Task: estimate the r2SCAN result for YScNb2O8 [I-4].
Answer: electron effective mass m* 3.37 m_e

Task: estimate the PBEsol result for Sr₃SiN₃ [No. 148] (remark: doubtful: the gap is so narrow that the bands may be inverted).
Answer: electron effective mass m* 1.91 m_e

Task: estimate the rev-vdW-DF2 result for a free-standing 2D crystal of berndtite (tin disulfide) [No. 164] (5 monolayers).
Answer: electron effective mass m* 0.39 m_e

Task: estimate the HSE06 result for Ca₂MnBr₆ [No. 12] (remark: doubtful).
Answer: electron effective mass m* 1.23 m_e

Q: What does mBEEF give for CsRbSrSe₂O₈ [No. 160]?
A: The electron effective mass m* is 0.56 m_e.

Task: estimate the BEEF-vdW result for Sr₂SeH₂ [No. 12].
Answer: electron effective mass m* 0.44 m_e

Q: What does r2SCAN+D3(BJ) give for KCaAs [No. 129]?
A: The electron effective mass m* is 0.26 m_e.

Task: estimate the r2SCAN+rVV10 result for Sn₂HfSiO₆ [No. 146].
Answer: electron effective mass m* 0.96 m_e

Task: estimate the rVV10 result for aluminum thiophosphate (AlPS₄) [No. 12].
Answer: electron effective mass m* 0.62 m_e

Task: estimate the rVV10 result for MgMn₂O₈ [No. 164].
Answer: electron effective mass m* 3.14 m_e

Task: estimate the optB86b-vdW result for V2MnBr6 [C2/m] (remark: not the ground state; doubtful: the gap is so narrow that the bands may be inverted).
Answer: electron effective mass m* 1.87 m_e

Task: estimate the HSE06 result for chalcopyrite beryllium silicon nitride.
Answer: electron effective mass m* 0.34 m_e

Q: What does GAM give for BaCuO4 [P-1] (remark: doubtful)?
A: The electron effective mass m* is 3.01 m_e.

Q: What does TASK give for Ga₄SiGeTe₂ [No. 82]?
A: The electron effective mass m* is 0.17 m_e.

Task: estimate the rVV10 result for a free-standing 2D crystal of cadmium iodide (CdI₂) [No. 164] (2 monolayers).
Answer: electron effective mass m* 0.46 m_e

Task: estimate the LDA result for Ba₂Ta₂O₇ [No. 12].
Answer: electron effective mass m* 0.53 m_e

Q: What does PBEsol give for Ba₂InGaO₅ [No. 8]?
A: The electron effective mass m* is 0.32 m_e.

Q: What does PBEsol give for LaSnSbO₆ [No. 162]?
A: The electron effective mass m* is 0.55 m_e.

Task: estimate the AM05 result for Rb₂TeBr₄I₂ [No. 87].
Answer: electron effective mass m* 0.53 m_e

Task: estimate the PBEsol result for Au₂CdO₄ [No. 88].
Answer: electron effective mass m* 3.11 m_e

Task: estimate the r2SCAN result for Ga₂BP₃ [No. 8].
Answer: electron effective mass m* 0.31 m_e

Task: estimate the HSE03 result for NaAgGaBO₄ [No. 82].
Answer: electron effective mass m* 0.38 m_e

Task: estimate the HSE06 result for HgAlGaTe₂Se₂ [No. 1].
Answer: electron effective mass m* 0.16 m_e

Q: What does PBEsol give for Al₆S₂OSe₆ [No. 44]?
A: The electron effective mass m* is 0.26 m_e.